Computed values

Formula; Space group; System; Theory; Remark; Result
[Bi(C6H5O2)(H2O)6]²⁺ = [Bi(C6H4O2)(H2O)3]⁺ + 3 H2O + H⁺ (aqueous); -; ligand, in any protonation state: catecholate; ωB97M-V/SMD//B3LYP-D4 with no outer waters and a literature proton hydration energy; "this method missed its lab check; the method's mean absolute error on like measurements is 4.1 log units"; "−log₁₀ Ka (T = 25 °C) -9.0; ΔG°_rxn(25 °C) -51.4 kJ/mol"
chlorinated α-Al2O3(0001) (5.1 nm⁻² terminal Cl, 5.1 nm⁻² bridging OH); -; reaction O-H* + ZrCl4 → O-ZrCl3* + HCl (first ligand exchange), in-plane supercell area of 1.37 nm²; rev-vdW-DF2//r2SCAN+rVV10; "r2SCAN+rVV10 missed its lab check on barriers; includes a rearrangement after desorption"; overall activation energy (maximum energy increase from any state to any later state, including desorption) 1.91 eV
zircon-type hafnium silicate; -; Ge_{i}, at the global minimum of its migration energy profile; DFT (r2SCAN); "depends on the cell's size; a rival form or path lies close; not checked against measurements"; "minimum eigenvalue of the elastic dipole tensor P(q = +4), electron chemical potential at the VBM (positive for a defect that expands the host) 20.1 eV; intermediate principal value of the elastic dipole tensor (positive = expansive) for charge state +4, Fermi level at the VBM 23.7 eV; P1 in the +4 charge state for EF = Ev (elastic dipole principal values ordered P1 ≥ P2 ≥ P3, positive for dilatation of the crystal) 28.6 eV"
atomic I adsorbed on RhSi(011) (MnP-type, indexed with b < a < c, Si termination) pre-dosed to 8.8 Cl per nm²; -; in-plane cell area 1.58 nm²; RPBE//rev-vdW-DF2; the same calculation in rev-vdW-DF2 missed its lab check on clean surfaces; "Ead (negative = bound) -0.99 eV; change in adsorbate binding energy from the clean surface (positive = weakened, negative = strengthened) 0.92 eV"
the reaction Ni(EtCp)2(g) + 1/2 Si2H6(g) → NiSi(s) + 2 cyclo[C(CHCH3)CHCHCHCH](g) + 5/2 H2(g); -; -; r2SCAN+rVV10//rev-vdW-DF2; this method missed its lab check, putting depositions too far uphill; "electronic energy of reaction 0.85 eV; free energy of reaction, ΔGr, at 200 °C and a partial pressure of 1 bar for each gas -1.33 eV; free energy of reaction, ΔGr, at 300 °C and a partial pressure of 1 bar for each gas -1.72 eV; free energy of reaction, ΔGr, at 400 °C and a partial pressure of 1 bar for each gas -2.10 eV"
bare p(2×2) buckled-dimer (100) surface of silicon modified by adding 6.8 HF per square nanometer; -; recoil ejection of F from the surface, kick along the outward normal to the F atom, which has 1 F-Si bond to the surface and is outermost, 1.18 nm² cell at 0 K, one trajectory after a recoil of 7.334 eV, the departing fragment being the kicked atoms with any ligands that hung on them, less any that have broken away; r2SCAN molecular dynamics; -; "E⊥ of the departing fragment at 6.5 fs 5.65 eV; E⊥ of the departing fragment at 14.32 fs 3.43 eV; E⊥ of the departing fragment at 23.31 fs 1.84 eV; E⊥ of the departing fragment at 39.81 fs 0.36 eV"
protonolysis reaction RhClF2(g) + HF(g) → RhF3(g) + HCl(g); -; -; collision-limit rate theory on PW6B95-D3(BJ)//ωB97X-D3(BJ); "the same calculation in ωB97M-V missed its lab check on rates; no saddle was found, and the real rate may be far lower"; "upper-bound log₁₀[k∞(100 °C)/(cm³ molec⁻¹ s⁻¹)] -21.5; upper-bound log₁₀[k∞(200 °C)/(cm³ molec⁻¹ s⁻¹)] -18.8; upper-bound log₁₀[k∞(300 °C)/(cm³ molec⁻¹ s⁻¹)] -17.1; upper-bound log₁₀[k∞(400 °C)/(cm³ molec⁻¹ s⁻¹)] -15.9"
HfO2; Pca21; Zr on Hf's site next to interstitial O, charge +1, spin 1/2, about C1 symmetry, nucleus: O with 1 O at 1.31 Å, 1 Hf at 2.14 Å and 1 Zr at 2.20 Å, part of the defect and with the most spin; r2SCAN on HSE06 geometries; "this charge is never the stable one; the electron may be partly the host's own"; Voronoi spin population of the atom 0.439 electrons
amorphous In-Zn mixed oxide with a molar In-to-Zn ratio of 1:2; -; "O atom (neighbours Zn at 1.92 Å (which has 4 O), Zn at 1.97 Å (4 O), Zn at 1.99 Å (4 O), In at 2.22 Å (6 O); 3.55 Å from the defect) at an O vacancy (charge 0; the missing O was bonded to 4 Zn; nearest metals Zn at 1.6 Å, Zn at 1.7 Å, Zn at 1.8 Å, Zn at 2.4 Å and Zn at 3.4 Å), broadening = 1 eV, energy calibrated to expt. ZnO peak"; LAK with a full core hole on r2SCAN geometries; "not checked against measurements; a learned potential made the glass"; "O K-edge XANES peak height (absolute cross section, peak 1 of 3) 0.99 Mb; oxygen K-edge photoabsorption cross section at peak 2 of 3 0.83 Mb; O K-edge NEXAFS cross section at the 3rd of 3 maxima 0.73 Mb"
reaction CO* → C* + O* on Si-terminated NiSi2(111) precovered with 7.8 CO per nm²; -; in-plane cell area 1.15 nm²; rev-vdW-DF2; "this method missed its lab check on clean surfaces' barriers; the layer has a lower arrangement that the search missed; the surface itself rearranges; the layer is metastable"; "ETS relative to the gas-phase reactant 0.93 eV; coverage-induced shift of the transition-state energy from its clean-surface value, both relative to the gas phase -0.33 eV"
zinc-blende GaP; F-43m; Si on Ga's site next to a vacancy of Ga, in its lowest form at each charge; DFT (r2SCAN); not checked against measurements; "Ω_rel for q = -2 with EF at the valence-band maximum -16.4 Å³; charge-state -2 relaxation volume, Fermi level pinned to the conduction band edge -10.3 Å³; lower bound over defect orientations of the formation energy change per unit tensile biaxial strain in the (001) plane, charge -2, Fermi level at VBM 88 meV/%; maximum dE_f/dε over defect orientations for biaxial tensile strain in the (001) plane, q = -2, EF at the VBM 111 meV/%; strain derivative of the defect formation energy for uniaxial stress along [110] (tensile strain positive), charge state -2, EF at the VBM, minimum over defect orientations 38 meV/%; max ∂E_form/∂ε for [110] uniaxial stress, tension positive, maximum taken over orientations, charge state q = -2, εF = VBM 55 meV/%"
Si3Ge (P-4m2) with C on 1.04% of the Si sites (3.8×10²⁰ cm⁻³); -; ordered alloy, periodic array of neutral dopants, site beside 4 Si, at the undoped r2SCAN lattice, site symmetry -42m, no spin-orbit coupling; LAK on r2SCAN geometries; "the same calculation in HSE06 missed its lab check; another form is close in energy, and other methods may prefer it"; calculated ΔEg on doping (host-like band edges) -0.020 eV
a shorted capacitor of polar (Pca21) HfO2 (001) between Mo(110) electrodes; -; 8 cation planes thick, bcc Mo strained to fit the film, abrupt single-domain model, polarization counted from cubic fluorite, with 1/2 O removed for each outermost cation at its top interface, polarized away from the top interface; PBEsol on r2SCAN+rVV10 geometries; the same calculation in HSE06 missed its lab check; "n-type SBH (polarization away from the interface) 1.44 eV; EC − EF at the interface that the polarisation points towards 2.18 eV; hole barrier height for polarization directed away from the interface 2.97 eV; hole injection barrier at the electrode to which the polarization points 2.24 eV"
the reaction Ir(C2H4)2(Cp)* → Ir(C2H4)2* + (Cp)* on Ir(100); -; -; harmonic transition-state theory on rev-vdW-DF2; "this method missed its lab check on barriers; a bond is so stretched that an adsorbate may be little more than its pieces; DFT didn't follow the whole path"; 300 °C reverse rate constant per site at unit coverages, log10(k/s⁻¹) -25.2
HF attack on a Ge(OH)-OGeOH cluster representing GeO with Ge–O bond rupture in aqueous medium; -; 3 extra explicit H2O, [etchant] = 1 M, second alternative to the lowest path found, associative; r2SCAN-D4/SMD//B3LYP-D4; "this method missed its lab check; rough, as a constrained structure stands in for a saddle"; free energy of activation ΔG_act (25 °C, max. rise from reactants or any prior minimum) 33.4 kJ/mol
HCl adsorbed on Al/Cu-terminated θ-CuAl2(101); -; -; r2SCAN+rVV10//rev-vdW-DF2; the same calculation in rev-vdW-DF2 missed its lab check; Ead (negative = bound) -0.25 eV
gas-phase reaction of Ti(CH3)Cl3 with HN(CH3)2 to form Ti(N(CH3)2)Cl3 by proton transfer and CH4 elimination; -; -; CCSD(T)//ωB97X-D3(BJ); "the same calculation in ωB97M-V missed its lab check on activation energies; its basis overbinds saddles with such heavy atoms, so the barrier is probably too low"; enthalpy of activation at 298 K (singlet pathway, from separated reactants) 47.5 kJ/mol
amorphous SiO2 with 4.1 OH per nm²; -; "reaction (O)2BCl* + H2O → (O)2B(OH)* + HCl (co-reactant's ligand exchange; following O-H* + BCl3 → O-BCl2* + HCl and then O-H* + O-BCl2* → (O)2BCl* + HCl; the grafted B is bonded to two O of the surface), 1.45 nm² cell"; transition-state theory on r2SCAN+rVV10; "this method missed its lab check on barriers; one patch of a glass that a learned potential made"; "log10 of the reaction rate per free site (s⁻¹) from the gas phase at 1 Torr and 100 °C 2.6; log10 of the reaction rate per free site (s⁻¹) from the gas phase at 1 Torr and 200 °C 2.1; log10 of the reaction rate per free site (s⁻¹) from the gas phase at 1 Torr and 300 °C 1.8; log10 of the reaction rate per free site (s⁻¹) from the gas phase at 1 Torr and 400 °C 1.6; log10 of the rate constant (s⁻¹) for reaction from the adsorbed state at 100 °C 8.4; log10 of the rate constant (s⁻¹) for reaction from the adsorbed state at 200 °C 9.2"
aqueous reaction of H2O2 with GeH2(GeH3)-GeH3 (a model cluster for germanium) that oxidizes the Ge–Ge bond; -; c(etchant) = 1 mol dm⁻³, one-step oxidation, no extra explicit water molecules; ωB97M-V/SMD//B3LYP-D4; "this method missed its lab check; the change with temperature is unreliable; a closed shell was kept, though an open one is lower; B3LYP-D4 and ωB97M-V disagree, so the saddle may be misplaced; probably too high, as this functional overestimates saddles with a long O-O bond; ωB97M-V's barriers for Ge and SiGe are far above those from measured etch rates"; "free energy of activation ΔG_act (80 °C, max. rise from reactants or any prior minimum) 195.5 kJ/mol; decadic logarithm of the Eyring–Polanyi rate per bond in s⁻¹ at 80 °C with etchant at 1 mol dm⁻³ -16.0"
cubic diamond (carbon); -; C_{i}, charge -2, Cs symmetry, local vibrational mode: the 2nd highest of 3 found about its light atoms; DFT (r2SCAN); the structure may be metastable in r2SCAN; "Δω_harm (¹²C→¹³C at defect C) -9.8 cm⁻¹; Δω_harm (¹²C→¹³C, one C at 1.33 Å from defect C) -33.4 cm⁻¹"
baddeleyite (zirconia); -; N_{O}-Si_{Zr} complex, ground-state structure at each charge state q; hybrid DFT (HSE06); "its two charges lie on unlike sites or axes; not checked against measurements"; "trap level Et − Ev (2+/1-) 2.28 eV; pressure coefficient of the (+2/-1) transition level relative to the valence band maximum -1 meV/GPa; pressure coefficient of the (+2/-1) transition level relative to the conduction band, as depth below the CBM -3 meV/GPa"
IGZO; P2/m; N_{O}-N_{O} complex, Ga and Zn ordered in rows, charge +2, spin 1, on the O site with 2 Ga and 2 Zn at a mean 1.99 Å and the O site with 3 In and 1 Zn at a mean 2.12 Å, about C1 symmetry, nucleus: O with 2 Ga at 1.85 to 2.13 Å and 2 Zn at 2.03 to 2.04 Å, 4.04 Å from the atom with the most spin; hybrid DFT (HSE06); the ground state is unsure; "smallest-magnitude principal value of the ¹⁷O hyperfine tensor -2.34 MHz; intermediate-magnitude principal value of the ¹⁷O hyperfine tensor -2.90 MHz; oxygen-17 hyperfine interaction tensor eigenvalue farthest from zero -5.33 MHz; core correction A1c to the ¹⁷O Fermi-contact hyperfine coupling 0.75 MHz"
AlN; P63mc; interstitial Be at the threading screw (c-type) dislocation, Burgers vector [0001], line along [0001], lowest core structure found, one defect per 10.0 Å of line; HSE06 on r2SCAN geometries; "the same calculation in r2SCAN missed its lab check in Si; the core shifts or is rebuilt, so it depends on the defects' spacing"; "binding energy to the dislocation (positive = attractive) for a mid-gap Fermi level, charge state 0 at the core and +2 in the bulk 4.99 eV; segregation energy to the dislocation for charge state +2, sign chosen so that positive means attraction 4.00 eV; segregation energy to the dislocation for charge state +1, sign chosen so that positive means attraction 5.32 eV; segregation energy to the dislocation for charge state 0, sign chosen so that positive means attraction 7.40 eV"
a bilayer of SnSSe (S-Sn-Se from the bottom) on ZrSe2 in AbC AbC stacking; -; sites lettered from the bottom, anions in capitals, strained to a common lattice; optB86b-vdW; "not checked against measurements; sensitive to the choice of valence shells"; interlayer gap Δz between the interfacial atomic planes 2.884 angstrom